Simulation summary

Task: estimate the one-shot HSE06 on r2SCAN+rVV10 orbitals and geometries result for an isolated slab with 8 metal-atom layers built from bulk ferroelectric Pca21 HfO2 in the (011) orientation (bulk P along [001], NH-substituted surfaces (1 O replaced per 37 Å² on each)) (remark: not checked against measurements; includes the effect of the field from its faces' net charge; the bare film is only metastable; it may have no barrier to the lower form; only metastable).
Answer: E(products) − E(reactants) per O replaced by NH when the bare slab reacts with NH3 and liberates H2O 0.977 eV

Task: estimate the LDA on r2SCAN+rVV10 geometries result for a freestanding Hf0.5Zr0.5O2 membrane with (001) faces and 6 cation layers, derived from the tetragonal P42/nmc polymorph (indexed with a = 3.6 Å, b = 3.6 Å, c = 5.2 Å, Hf and Zr on alternating planes, each surface with 1 × (2 Cl in place of one O) per 26 Å²) (remark: not checked against measurements; the bare film is only metastable; it may have no barrier to the lower form; only metastable).
Answer: reaction energy ΔEr of the pristine film with HCl, releasing H2O, per O replaced by 2 Cl (negative if favourable) -0.915 eV

Q: What does one-shot HSE06 on r2SCAN+rVV10 orbitals and geometries give for a freestanding ZrO2 membrane with (112) faces and 8 cation layers, derived from the tetragonal P42/nmc polymorph (indexing cell 3.6 Å × 3.6 Å × 5.2 Å, NH3 uptake of 1 per 37 Å² per side) (remark: not checked against measurements; the bare film is only metastable; it may have no barrier to the lower form; only metastable)?
A: The ΔE per adsorbed NH3 with respect to the clean film (negative when adsorption is favored) is -1.397 eV.

Task: estimate the r2SCAN+rVV10 result for the 6-cation-layer free-standing (0001) slab of hexagonal wurtzite ZnO (P63mc) (2 by 2 cell, the positive face taking up 3 F⁻ and the negative face the same number of H⁺ for every 36 Å²) (remark: not checked against measurements; unsure, as the film's gap is nearly or fully closed in r2SCAN+rVV10; includes the effect of the field from its faces' net charge; the bare film is only metastable).
Answer: ΔE_rxn per pair of charges added to the faces (clean-slab reference, HF consumed, exothermic if negative) -1.948 eV